| Crystal | Space group | Method | Interband ε2 at 3 eV | Interband ε2 at 5 eV |
|---|---|---|---|---|
| cubic TiCrRhGa | F-43m | DFT (r2SCAN) | 22 | 9.8 |
| orthorhombic MgNiAl4 | Cmcm | DFT (r2SCAN) | 16 | 4.5 |